Calculations on a (100)-oriented surface of Pd8Mg in I4/mmm, No. 139 (16.5 Å film) with vdW-DF3-opt1 (remark: doubtful: it includes the strain energy of another functional's geometry) yield an E_surf of 2.07 J/m^2.
Calculations on a neutral Sb vacancy (site 5 of 5) in Ga3Al3AsSb5 in Pm (24-atom cell, from the pure elements) with MS-B86bl (remark: doubtful: it includes the strain energy of another functional's geometry) yield an E_form of 3.16 eV.
Calculations on InSbS in C2/m, No. 12 with r2SCAN+D3(BJ) yield a formation energy of -0.48 eV atom⁻¹.
With DFT (r2SCAN), we obtain for Ge substituting for In in BaInSnH in P3m1 (1 in 9) (remark: doubtful) an energy of substitution of 0.80 eV.